Simulation summary

Si(111) covered by 1 ML H (one per top Si atom), etch step H2O2(g) → H2O (near the surface, with no covalent bond to it) + O (on a further Si and a further H), with the surface's Si-H parted (the first reaction of H2O2 near the Si-H end group's bond of (*Si)3SiH), periodic surface cell, 1.15 nm² in area; transition-state theory on rev-vdW-DF2//r2SCAN+rVV10 (remark: r2SCAN+rVV10 missed its lab check on barriers; another bond may react more easily); log10 of the rate per vacant site in s⁻¹ for barrier crossing from the gas phase, 1 Torr and 25 °C: -6.2; log10 of the rate per vacant site in s⁻¹ for barrier crossing from the gas phase, 1 Torr and 250 °C: -2.2; log10 of the rate per vacant site in s⁻¹ for barrier crossing from the gas phase, 1 Torr and 600 °C: 0.2; log10 of the rate coefficient in s⁻¹ for crossing the activation barrier from the adsorbed state, 25 °C: 1.2; log10 of the rate coefficient in s⁻¹ for crossing the activation barrier from the adsorbed state, 250 °C: 6.0